## BaAg₂SiO₄ (space group I-42m)
r²SCAN results
O 2p orbital occupancy per atom: 5.2
centroid of the occupied O 2p PDOS (E_VBM = 0): -3.79 eV